Calculated properties

1. Sn at the grain boundary of a Σ3 (110) twist bicrystal of bcc Mo, Mo-site substitution, solute areal density 1.19 nm⁻²: r2SCAN shortest Sn-Mo distance 2.75 Å, Bader charge of the Sn solute -0.23 e, expansion normal to the boundary, relative to the clean one 0.03 Å